DFT results

| crystal | space group | theory | remark | elastic tensor component C$_{11}$ [GPa] | elastic tensor component C$_{12}$ [GPa] | elastic tensor component C$_{44}$ [GPa] |
|---|---|---|---|---|---|---|
| TaGe | F$\bar{4}$3m, no. 216 | PBEsol | doubtful: the cell is unstable against strain in DFT | 105.3 | 94.20 | -14.49 |